formula; symmetry; case; theory; result
orthorhombic BaY2ZnO5; Pnma, orthorhombic; at 600 K; r2SCAN meta-GGA; "lattice thermal conductivity (a) 1.8 W/(m K); lattice thermal conductivity (b) 2.3 W/(m K); lattice thermal conductivity (c) 1.9 W/(m K)"
triclinic GeTeSe; P1, triclinic; at 600 K; r²SCAN+rVV10; "lattice thermal conductivity 1.1 W/(m K); isotopically pure lattice thermal conductivity 1.1 W/(m K); lattice thermal conductivity in 100 nm grains 0.93 W/(m K); lattice thermal diffusivity 0.80 mm²/s; isochoric heat capacity 1.32 MJ/(m³ K); heat capacity weighted anharmonic linewidth percent of frequency 3.8"
monoclinic Fe3OF5; C2/m, monoclinic; at 600 K; r²SCAN+U; "lattice thermal conductivity 3.3 W/(m K); isotopically pure lattice thermal conductivity 3.3 W/(m K); lattice thermal conductivity in 100 nm grains 3.0 W/(m K); lattice thermal diffusivity 0.99 mm²/s; isochoric heat capacity 3.36 MJ/(m³ K); heat capacity weighted anharmonic linewidth percent of frequency 5.7"
rhombohedral Co3B7O13I; R3c, rhombohedral; at 300 K; r²SCAN+U; "lattice thermal conductivity 6.5 W/(m K); isotopically pure lattice thermal conductivity 6.5 W/(m K); lattice thermal conductivity in 100 nm grains 4.2 W/(m K); lattice thermal diffusivity 2.7 mm²/s; isochoric heat capacity 2.42 MJ/(m³ K); heat capacity weighted anharmonic linewidth percent of frequency 0.92"
Nb2Co2AlSb; I-42d; at 600 K; r2SCAN meta-GGA; "lattice thermal conductivity 8.0 W/(m K); isotopically pure lattice thermal conductivity 8.0 W/(m K); lattice thermal conductivity in 100 nm grains 5.6 W/(m K); lattice thermal diffusivity 3.3 mm²/s; isochoric heat capacity 2.45 MJ/(m³ K); heat capacity weighted anharmonic linewidth percent of frequency 1.1"
cubic Pr3Au3Sb4; I-43d, cubic; at 600 K; r²SCAN+rVV10; "lattice thermal conductivity 0.92 W/(m K); isotopically pure lattice thermal conductivity 0.94 W/(m K); lattice thermal conductivity in 100 nm grains 0.71 W/(m K); lattice thermal diffusivity 0.57 mm²/s; isochoric heat capacity 1.61 MJ/(m³ K); heat capacity weighted anharmonic linewidth percent of frequency 3.1"
tetragonal BiCrGeO6; P4_2nm, tetragonal; at 300 K; r²SCAN+U; "lattice thermal conductivity (a) 15 W/(m K); lattice thermal conductivity (b) 15 W/(m K); lattice thermal conductivity (c) 18 W/(m K)"
tetragonal KNaSmNbO5; P4/nmm, tetragonal; at 300 K; r2SCAN meta-GGA; "lattice thermal conductivity 2.9 W/(m K); isotopically pure lattice thermal conductivity 2.9 W/(m K); lattice thermal conductivity in 100 nm grains 2.1 W/(m K); lattice thermal diffusivity 1.3 mm²/s; isochoric heat capacity 2.26 MJ/(m³ K); heat capacity weighted anharmonic linewidth percent of frequency 4.7"
tetragonal MgIn2SnAs4; I-42m, tetragonal; at 300 K; r²SCAN+rVV10; "lattice thermal conductivity (a) 13 W/(m K); lattice thermal conductivity (b) 13 W/(m K); lattice thermal conductivity (c) 13 W/(m K)"
Cu8O7; Cm; at 600 K; r2SCAN meta-GGA; "lattice thermal conductivity 4.2 W/(m K); isotopically pure lattice thermal conductivity 4.2 W/(m K); lattice thermal conductivity in 100 nm grains 3.5 W/(m K); lattice thermal diffusivity 1.2 mm²/s; isochoric heat capacity 3.50 MJ/(m³ K); heat capacity weighted anharmonic linewidth percent of frequency 4.8"
monoclinic IrSb2; P2_1/c, monoclinic; at 300 K; r2SCAN meta-GGA; "lattice thermal conductivity (a) 18 W/(m K); lattice thermal conductivity (b) 19 W/(m K); lattice thermal conductivity (c) 20 W/(m K)"
orthorhombic ZnFeRhO4; Imma, orthorhombic; at 600 K; r²SCAN+U; "lattice thermal conductivity (a) 11 W/(m K); lattice thermal conductivity (b) 13 W/(m K); lattice thermal conductivity (c) 9.6 W/(m K)"
AgMg2InS4; Cm; at 300 K; r2SCAN meta-GGA; "lattice thermal conductivity (a) 1.4 W/(m K); lattice thermal conductivity (b) 2.7 W/(m K); lattice thermal conductivity (c) 1.8 W/(m K)"
BaNiCr2O8; R-3; at 300 K; r²SCAN+U; "lattice thermal conductivity 2.7 W/(m K); isotopically pure lattice thermal conductivity 2.7 W/(m K); lattice thermal conductivity in 100 nm grains 2.1 W/(m K); lattice thermal diffusivity 1.2 mm²/s; isochoric heat capacity 2.30 MJ/(m³ K); heat capacity weighted anharmonic linewidth percent of frequency 2.2"
Gd7LuO12; I212121; at 600 K; r2SCAN meta-GGA; "lattice thermal conductivity 4.8 W/(m K); isotopically pure lattice thermal conductivity 4.8 W/(m K); lattice thermal conductivity in 100 nm grains 3.2 W/(m K); lattice thermal diffusivity 1.9 mm²/s; isochoric heat capacity 2.54 MJ/(m³ K); heat capacity weighted anharmonic linewidth percent of frequency 3.6"
α-tin monosulfide; Pnma, orthorhombic; at 600 K; r²SCAN+rVV10; lattice thermal conductivity (b) 2.0 W/(m K)
rhombohedral Bi2MgSnO6; R3, rhombohedral; at 300 K; r2SCAN meta-GGA; "lattice thermal conductivity (a) 3.6 W/(m K); lattice thermal conductivity (b) 3.6 W/(m K); lattice thermal conductivity (c) 3.8 W/(m K)"
Ga4SiO8; C2/m; at 300 K; r2SCAN meta-GGA; "lattice thermal conductivity 11 W/(m K); isotopically pure lattice thermal conductivity 11 W/(m K); lattice thermal conductivity in 100 nm grains 7.4 W/(m K); lattice thermal diffusivity 4.1 mm²/s; isochoric heat capacity 2.78 MJ/(m³ K); heat capacity weighted anharmonic linewidth percent of frequency 2.4"
HfSnO3; R-3; at 300 K; r²SCAN+rVV10; "lattice thermal conductivity 13 W/(m K); isotopically pure lattice thermal conductivity 13 W/(m K); lattice thermal conductivity in 100 nm grains 5.0 W/(m K); lattice thermal diffusivity 6.8 mm²/s; isochoric heat capacity 1.96 MJ/(m³ K); heat capacity weighted anharmonic linewidth percent of frequency 1.8"
monoclinic calcium metatantalate; C2/m, monoclinic; at 300 K; r2SCAN meta-GGA; "lattice thermal conductivity (a) 6.9 W/(m K); lattice thermal conductivity (b) 12 W/(m K); lattice thermal conductivity (c) 4.6 W/(m K)"
orthorhombic strontium thioaluminate; Cccm, orthorhombic; at 300 K; r2SCAN meta-GGA; "lattice thermal conductivity 4.3 W/(m K); isotopically pure lattice thermal conductivity 4.3 W/(m K); lattice thermal conductivity in 100 nm grains 3.2 W/(m K); lattice thermal diffusivity 2.8 mm²/s; isochoric heat capacity 1.51 MJ/(m³ K); heat capacity weighted anharmonic linewidth percent of frequency 1.5"
monoclinic InSbS4; P2/m, monoclinic; at 600 K; r²SCAN+rVV10; "lattice thermal conductivity 3.7 W/(m K); isotopically pure lattice thermal conductivity 3.7 W/(m K); lattice thermal conductivity in 100 nm grains 2.7 W/(m K); lattice thermal diffusivity 2.1 mm²/s; isochoric heat capacity 1.76 MJ/(m³ K); heat capacity weighted anharmonic linewidth percent of frequency 4.7"
orthorhombic ZnScCrO4; Imma, orthorhombic; at 300 K; r²SCAN+U; "lattice thermal conductivity (a) 24 W/(m K); lattice thermal conductivity (b) 23 W/(m K); lattice thermal conductivity (c) 24 W/(m K)"
monoclinic tristrontium magnesium disilicate; C2/c, monoclinic; at 300 K; r2SCAN meta-GGA; "lattice thermal conductivity 2.0 W/(m K); isotopically pure lattice thermal conductivity 2.0 W/(m K); lattice thermal conductivity in 100 nm grains 1.8 W/(m K); lattice thermal diffusivity 0.84 mm²/s; isochoric heat capacity 2.38 MJ/(m³ K); heat capacity weighted anharmonic linewidth percent of frequency 3.6"
GaNbO4; P2/c; at 600 K; r2SCAN meta-GGA; "lattice thermal conductivity (a) 4.3 W/(m K); lattice thermal conductivity (b) 2.9 W/(m K); lattice thermal conductivity (c) 4.9 W/(m K)"
hexagonal Ba3AlN3; P6_3/m, hexagonal; at 300 K; r2SCAN meta-GGA; "lattice thermal conductivity 2.6 W/(m K); isotopically pure lattice thermal conductivity 2.6 W/(m K); lattice thermal conductivity in 100 nm grains 1.8 W/(m K); lattice thermal diffusivity 1.7 mm²/s; isochoric heat capacity 1.52 MJ/(m³ K); heat capacity weighted anharmonic linewidth percent of frequency 3.4"
rhombohedral Ca3Ni3PdO8; R-3m, rhombohedral; at 300 K; r²SCAN+U; "lattice thermal conductivity 9.5 W/(m K); isotopically pure lattice thermal conductivity 9.6 W/(m K); lattice thermal conductivity in 100 nm grains 5.8 W/(m K); lattice thermal diffusivity 3.4 mm²/s; isochoric heat capacity 2.82 MJ/(m³ K); heat capacity weighted anharmonic linewidth percent of frequency 1.7"
HgCd2Se3; Cc; at 300 K; r²SCAN+rVV10; "lattice thermal conductivity 0.70 W/(m K); isotopically pure lattice thermal conductivity 0.71 W/(m K); lattice thermal conductivity in 100 nm grains 0.57 W/(m K); lattice thermal diffusivity 0.50 mm²/s; isochoric heat capacity 1.40 MJ/(m³ K); heat capacity weighted anharmonic linewidth percent of frequency 4.3"
monoclinic Ca6TeSe5; C2/m, monoclinic; at 600 K; r²SCAN+rVV10; "lattice thermal conductivity 3.8 W/(m K); isotopically pure lattice thermal conductivity 3.9 W/(m K); lattice thermal conductivity in 100 nm grains 2.6 W/(m K); lattice thermal diffusivity 2.5 mm²/s; isochoric heat capacity 1.53 MJ/(m³ K); heat capacity weighted anharmonic linewidth percent of frequency 2.6"
tetragonal CaYbH2Cl2; P4mm, tetragonal; at 600 K; r2SCAN meta-GGA; "lattice thermal conductivity 1.4 W/(m K); isotopically pure lattice thermal conductivity 1.4 W/(m K); lattice thermal conductivity in 100 nm grains 1.2 W/(m K); lattice thermal diffusivity 0.62 mm²/s; isochoric heat capacity 2.21 MJ/(m³ K); heat capacity weighted anharmonic linewidth percent of frequency 7.5"
monoclinic CaMnSi2O6; C2/c, monoclinic; at 300 K; r²SCAN+U; "lattice thermal conductivity 5.4 W/(m K); isotopically pure lattice thermal conductivity 5.4 W/(m K); lattice thermal conductivity in 100 nm grains 4.2 W/(m K); lattice thermal diffusivity 2.2 mm²/s; isochoric heat capacity 2.45 MJ/(m³ K); heat capacity weighted anharmonic linewidth percent of frequency 1.8"
orthorhombic SrTb2S4; Pnma, orthorhombic; at 300 K; r2SCAN meta-GGA; "lattice thermal conductivity (a) 1.2 W/(m K); lattice thermal conductivity (b) 3.4 W/(m K); lattice thermal conductivity (c) 1.7 W/(m K)"